## pristine TiN(100), acetylacetone (enol) adsorbed, 1.16 nm² of surface per supercell
transition-state theory on r2SCAN+rVV10 results
remark: not checked against measurements
Arrhenius activation energy of molecular desorption (250 °C): 2.12 eV
log10 of the prefactor of molecular desorption in s⁻¹ (250 °C): 19.9
log10 of the rate constant of molecular desorption in s⁻¹ (150 °C): -5.4
log10 of the rate constant of molecular desorption in s⁻¹ (250 °C): -0.6
log10 of the rate constant of molecular desorption in s⁻¹ (350 °C): 2.7
log10 of the rate constant of molecular desorption in s⁻¹ (450 °C): 5.0

## bare W(110) slab, bis(cyclopentadienyl)dimethylhafnium adsorbed on a full inhibitor layer of trimethoxy(propyl)silane (bound by Si(nPr)(OMe)3 → SiC5H13O2* + CH2O* + ½ H2; 2.0 per nm²), less one molecule per cell,, 1.48 nm² of surface per supercell
transition-state theory on rev-vdW-DF2//r2SCAN+rVV10 results
remark: not checked against measurements; the reference layer relaxed to a lower form; with estimated vibrations
Arrhenius activation energy of molecular desorption (250 °C): 1.74 eV
log10 of the rate constant of molecular desorption in s⁻¹ (150 °C): 0.2
log10 of the rate constant of molecular desorption in s⁻¹ (250 °C): 4.1
log10 of the rate constant of molecular desorption in s⁻¹ (350 °C): 6.8

## OH-covered wurtzite CoO(0001) (5.7 bridging OH/nm²) as a model for the native oxide on Co, pyridine adsorbed, 1.40 nm² of surface per supercell
transition-state theory on r2SCAN+rVV10 results
remark: not checked against measurements; includes a rearrangement of the surface
Arrhenius activation energy of molecular desorption (250 °C): 1.12 eV
log10 of the prefactor of molecular desorption in s⁻¹ (250 °C): 16.8
log10 of the rate constant of molecular desorption in s⁻¹ (150 °C): 3.5
log10 of the rate constant of molecular desorption in s⁻¹ (250 °C): 6.0
log10 of the rate constant of molecular desorption in s⁻¹ (350 °C): 7.7
log10 of the rate constant of molecular desorption in s⁻¹ (450 °C): 9.0

## β-Si₃N₄(0001) with 6.0 × 10¹⁴ cm⁻² OH and 6.0 × 10¹⁴ cm⁻² NH, 3-hexyne adsorbed, 1.50 nm² of surface per supercell
transition-state theory on HSE06-D3(BJ)//r2SCAN+rVV10 results
remark: not checked against measurements; the slab has a lower form
Arrhenius activation energy of molecular desorption (250 °C): 0.56 eV
log10 of the rate constant of molecular desorption in s⁻¹ (150 °C): 10.2
log10 of the rate constant of molecular desorption in s⁻¹ (250 °C): 11.5
log10 of the rate constant of molecular desorption in s⁻¹ (350 °C): 12.3
log10 of the rate constant of molecular desorption in s⁻¹ (450 °C): 12.9

## dried amorphous SiO₂ with 1.4 × 10¹⁴ free OH/cm² and strained, exposed surface Si, tricarbonyl(trimethylenemethane)ruthenium adsorbed on a full inhibitor layer of aniline (bound by aniline → C6H6N* + H*; 1.4 per nm²), less one molecule per cell,, 1.45 nm² of surface per supercell
transition-state theory on r2SCAN+rVV10 results
remark: not checked against measurements; one patch of a glass that a learned potential made; the slab has a lower form; with estimated vibrations
Arrhenius activation energy of molecular desorption (250 °C): 0.55 eV
log10 of the prefactor of molecular desorption in s⁻¹ (250 °C): 17.6
log10 of the rate constant of molecular desorption in s⁻¹ (150 °C): 10.9
log10 of the rate constant of molecular desorption in s⁻¹ (250 °C): 12.2
log10 of the rate constant of molecular desorption in s⁻¹ (350 °C): 13.1

## a-Al₂O₃ slab with 7.2 surface OH per nm², tricarbonyl(trimethylenemethane)ruthenium adsorbed on a full inhibitor layer of bis(dimethylamino)dimethylsilane (bound by SiMe2(NMe2)2 + H* → SiC4H12N* + C2H7N; 1.8 per nm²), less one molecule per cell,, 1.11 nm² of surface per supercell
transition-state theory on ωB97M-V//r2SCAN+rVV10 results
remark: not checked against measurements; one patch of a glass that a learned potential made; the slab has a lower form; with estimated vibrations
Arrhenius activation energy of molecular desorption (250 °C): 0.76 eV
log10 of the rate constant of molecular desorption in s⁻¹ (150 °C): 8.5
log10 of the rate constant of molecular desorption in s⁻¹ (250 °C): 10.2
log10 of the rate constant of molecular desorption in s⁻¹ (350 °C): 11.4

## amorphous HfO2 with 6.7 OH per nm², hexamethyldisilazane adsorbed, 1.19 nm² cell
transition-state theory on r2SCAN+rVV10 results
remark: not checked against measurements; one patch of a glass that a learned potential made
Arrhenius activation energy of molecular desorption (250 °C): 1.01 eV
log10 of the prefactor of molecular desorption in s⁻¹ (250 °C): 19.0
log10 of the rate constant of molecular desorption in s⁻¹ (150 °C): 7.0
log10 of the rate constant of molecular desorption in s⁻¹ (250 °C): 9.3
log10 of the rate constant of molecular desorption in s⁻¹ (350 °C): 10.8
log10 of the rate constant of molecular desorption in s⁻¹ (450 °C): 11.9

## bare Ru(0001) slab, dichlorobis(cyclopentadienyl)hafnium adsorbed on a full inhibitor layer of acetylacetone (enol) (bound by Hacac → C5H7O2* + ½ H2; 2.5 per nm²), 1.57 nm² of surface per supercell
transition-state theory on r2SCAN+rVV10 results
remark: not checked against measurements; with estimated vibrations
Arrhenius activation energy of molecular desorption (250 °C): 0.85 eV
log10 of the prefactor of molecular desorption in s⁻¹ (250 °C): 17.6
log10 of the rate constant of molecular desorption in s⁻¹ (150 °C): 7.5
log10 of the rate constant of molecular desorption in s⁻¹ (250 °C): 9.5
log10 of the rate constant of molecular desorption in s⁻¹ (350 °C): 10.8

## bare Cu(111) slab, methoxo(methyl)bis(methylcyclopentadienyl)hafnium adsorbed on a full inhibitor layer of 3-hexyne (bound by hexyne → C6H9* + ½ H2; 2.7 per nm²), less one molecule per cell,, 1.48 nm² of surface per supercell
transition-state theory on rev-vdW-DF2//r2SCAN+rVV10 results
remark: not checked against measurements; with estimated vibrations
Arrhenius activation energy of molecular desorption (250 °C): 0.73 eV
log10 of the rate constant of molecular desorption in s⁻¹ (150 °C): 10.1
log10 of the rate constant of molecular desorption in s⁻¹ (250 °C): 11.8
log10 of the rate constant of molecular desorption in s⁻¹ (350 °C): 12.9

## a-Ta₂O₅ slab with 4.7 surface OH per nm², H2O adsorbed on a full inhibitor layer of trimethoxy(propyl)silane (bound by Si(nPr)(OMe)3 + H* → SiC5H13O2* + CH4O; 1.6 per nm²), 1.27 nm² of surface per supercell
transition-state theory on HSE06-D3(BJ)//r2SCAN+rVV10 results
remark: r2SCAN+rVV10 missed its lab check on layers' densities and losses; one patch of a glass that a learned potential made; the slab has a lower form
Arrhenius activation energy of molecular desorption (250 °C): 0.41 eV
log10 of the rate constant of molecular desorption in s⁻¹ (150 °C): 10.5
log10 of the rate constant of molecular desorption in s⁻¹ (250 °C): 11.5
log10 of the rate constant of molecular desorption in s⁻¹ (350 °C): 12.1
log10 of the rate constant of molecular desorption in s⁻¹ (450 °C): 12.6

## bare Mo(110), bis(acetylacetonato)dioxomolybdenum adsorbed on a full inhibitor layer of (dimethylamino)trimethylsilane (bound by SiMe3(NMe2) → SiC5H14N* + ½ H2; 2.0 per nm²), 1.54 nm² cell
transition-state theory on r2SCAN+rVV10 results
remark: not checked against measurements; the inhibitors move aside, over an unknown barrier; with estimated vibrations
Arrhenius activation energy of molecular desorption (250 °C): 3.80 eV
log10 of the prefactor of molecular desorption in s⁻¹ (250 °C): 22.2
log10 of the rate constant of molecular desorption in s⁻¹ (150 °C): -23.1
log10 of the rate constant of molecular desorption in s⁻¹ (250 °C): -14.4
log10 of the rate constant of molecular desorption in s⁻¹ (350 °C): -8.6

## clean C54-TiSi₂(001) surface, MoCl5 adsorbed on a full inhibitor layer of pyridine (bound by pyridine → C5H4N* + H*; 3.8 per nm²), 1.57 nm² of surface per supercell
transition-state theory on rev-vdW-DF2//r2SCAN+rVV10 results
remark: not checked against measurements; the slab has a lower form; with estimated vibrations
Arrhenius activation energy of molecular desorption (400 °C): 2.15 eV
log10 of the rate constant of molecular desorption in s⁻¹ (250 °C): -1.4
log10 of the rate constant of molecular desorption in s⁻¹ (400 °C): 3.3
log10 of the rate constant of molecular desorption in s⁻¹ (550 °C): 6.2